Simulation summary

According to r²SCAN+D4, CaZnSSe (space group P-4m2, No. 115) (remark: without LO-TO splitting) has a highest phonon wavenumber at q = 0 (without LO–TO splitting) of 339 cm^-1.